## Al2As3B2P [Pm]
r²SCAN results
volume: 17 Å³ per atom

## Sn2Te3 [C2/m]
rev-vdW-DF2 results
volume: 32 Å³ per atom

## Cd2MgTe4Zn [Amm2]
SG4 results
volume: 32 Å³ per atom

## LiNSSr2 [P4/mmm]
PBEsol+D3 results
volume: 20 Å³ per atom

## AlGaNa2S4 [I-4]
r2SCAN+D3(BJ) results
volume: 22 Å³ per atom

## TlIn3Br4 [Cmmm]
r²SCAN results
volume: 37 Å³ per atom

## Cs2F4Sr [I4/mmm], under an applied pressure of 4 GPa
HSE results
volume: 22 Å³ per atom

## HfTiNb8 [Cmmm], +4.5% biaxial strain in the (010) plane
PET-MAD-S 1.6 (machine-learned potential) results
volume: 19 Å³ per atom